{"compound": "(101) face of alpha-cristobalite SiO2 carrying 4.9 hydroxyls per square nanometre as single silanols", "system": "C atom (in C6H20GeHfN3O3; bonded to 3 H and N; one of 6 alike) of the adsorbed product of the step Ge-O-H* + Hf(NMe2)4 → Ge-O-Hf(NMe2)3* + HNMe2 (earlier: GeCl4 binds at O-H and loses Cl as HCl, then H2O replaces the grafted group's Cl with OH, releasing HCl (three times)), surface coverage 0.61 nm⁻²", "method": "r2SCAN on r2SCAN+rVV10 geometries", "remark": "the product may have lower forms", "Bader charge of C (ground state) [e]": 0.41, "Bader charge of C (with the core hole, counting its charge) [e]": -0.76, "adsorbate's gain of Bader electrons with the core hole (which overstates the charge transfer)": 0.08, "range of the initial-state C 1s shifts over the like atoms (highest less lowest) [eV]": 0.36}